{"formula": "K4CdZnSn2", "sg": "C2/m", "case": "C2/m order with 33% unlike pairs", "xc": "PBEsol", "formation energy from the elements [eV/atom]": -0.2}
{"formula": "Cu4Al3Sn3", "sg": "P3m1", "xc": "r2SCAN", "formation energy from the elements [eV/atom]": 0.0}
{"formula": "Ba3Ag3Cd2GaGe6", "sg": "F222", "xc": "PBEsol", "formation energy from the elements [eV/atom]": -0.4}
{"formula": "Li4MnTe4", "sg": "I-42m", "xc": "HSE06", "formation energy from the elements [eV/atom]": -0.7}
{"formula": "Zr2NbSnS8", "sg": "P2/m", "xc": "MACE-MPA-0 (machine-learned potential)", "remark": "doubtful: it includes the strain energy of another functional's geometry", "formation energy from the elements [eV/atom]": -1.1}
{"formula": "AgNiI4", "sg": "C2", "xc": "r2SCAN", "remark": "doubtful: it includes the strain energy of another functional's geometry", "formation energy from the elements [eV/atom]": -0.3}
{"formula": "Cr6SnSi", "sg": "P3", "xc": "r2SCAN", "formation energy from the elements [eV/atom]": 0.2}
{"formula": "Lu2Ge2O5", "sg": "P-3m1", "xc": "rev-vdW-DF2", "formation energy from the elements [eV/atom]": -2.3}